Calculated properties

Crystal & Space group & Theory & Result \\
\hline
Ba1 Ca2 Rh1 Sr1 & P4/mmm & r2SCAN & plasma frequency 2.69 eV; rms Fermi velocity 4.04 ×10⁵ m/s; resistivity times mean free path 30.2 ×10⁻¹⁶ Ω m²; spin polarisation of current -8 % \\
As4 Fe1 Ir1 & P2/m & r2SCAN & plasma frequency 1.95 eV; rms Fermi velocity 4.02 ×10⁵ m/s; resistivity times mean free path 53.9 ×10⁻¹⁶ Ω m²; lowest plasma frequency 0.92 eV; highest plasma frequency 2.96 eV; resistivity times mean free path along best axis 23.2 ×10⁻¹⁶ Ω m² \\
Al1 S5 Y7 & Cmcm & r2SCAN & plasma frequency 2.42 eV; rms Fermi velocity 3.10 ×10⁵ m/s; resistivity times mean free path 28.4 ×10⁻¹⁶ Ω m²; lowest plasma frequency 1.90 eV; highest plasma frequency 2.76 eV; resistivity times mean free path along best axis 21.8 ×10⁻¹⁶ Ω m² \\
Au3 Pd4 & C2/m & r2SCAN & plasma frequency 5.13 eV; rms Fermi velocity 4.62 ×10⁵ m/s; resistivity times mean free path 9.98 ×10⁻¹⁶ Ω m²; lowest plasma frequency 4.45 eV; highest plasma frequency 5.91 eV; resistivity times mean free path along best axis 6.97 ×10⁻¹⁶ Ω m² \\
MgAg2Au2 & C2/m & r2SCAN & plasma frequency 8.08 eV; rms Fermi velocity 12.8 ×10⁵ m/s; resistivity times mean free path 9.74 ×10⁻¹⁶ Ω m²; lowest plasma frequency 7.71 eV; highest plasma frequency 8.58 eV; resistivity times mean free path along best axis 8.65 ×10⁻¹⁶ Ω m² \\
Ca1 Pd1 Sb2 & Cmcm & r²SCAN+rVV10 & plasma frequency 4.72 eV; rms Fermi velocity 7.75 ×10⁵ m/s; resistivity times mean free path 18.2 ×10⁻¹⁶ Ω m²; lowest plasma frequency 2.59 eV; highest plasma frequency 6.40 eV; resistivity times mean free path along best axis 11.0 ×10⁻¹⁶ Ω m² \\
Ni3 Pt1 Sn4 Sr2 & P-4m2 & r2SCAN & plasma frequency 4.46 eV; rms Fermi velocity 5.70 ×10⁵ m/s; resistivity times mean free path 14.4 ×10⁻¹⁶ Ω m²; lowest plasma frequency 3.12 eV; highest plasma frequency 5.00 eV; resistivity times mean free path along best axis 11.1 ×10⁻¹⁶ Ω m² \\
Au3 Cs2 Sb4 & Fmmm & r²SCAN+rVV10 & plasma frequency 2.51 eV; rms Fermi velocity 5.87 ×10⁵ m/s; resistivity times mean free path 46.4 ×10⁻¹⁶ Ω m²; lowest plasma frequency 0.89 eV; highest plasma frequency 3.31 eV; resistivity times mean free path along best axis 28.2 ×10⁻¹⁶ Ω m² \\